Computed values

AlCrO6Sb [P42nm, #102] by r2SCAN+U and HSE06 => vibrational frequency with the highest IR intensity 499 cm-1, intensity of the strongest infrared line 2937 km/mol, total intensity of the IR-active modes 11075 km/mol, highest polar LO phonon frequency 840 cm-1